First-principles data

Ni at the Σ11 (332)[1-10] symmetric tilt grain boundary in bcc Mo, 1.07 solute atoms per nm² by RPBE (remark: the same calculation in r2SCAN missed its lab check) => E_seg at the most stable site (reference: most stable site in bulk Mo, negative = bound) -1.30 eV
O diffusion along the coincidence interface of Mo(110) with Si-terminated 3C-SiC(111), matched at 6:5 surface cells, rotated by 19.5°, SiC strained by 2.3% and 0.2% by RPBE (remark: the same calculation in r2SCAN missed its lab check; an idealized interface) => ΔE_seg (reference: most stable solute site in bulk Mo, negative = segregation favored) -2.12 eV
Nb interface diffusion at the Mo(110) ∥ TiN(111) CSL interface (Ti termination), 14:13 heterointerface supercell, azimuthal angle 0.8°, misfit strain of 0.2% and -2.7% accommodated in TiN by DFT-PBEsol (remark: the same calculation in r2SCAN missed its lab check; an idealized interface) => ΔE_seg (reference: most stable solute site in bulk Mo, negative = segregation favored) 0.06 eV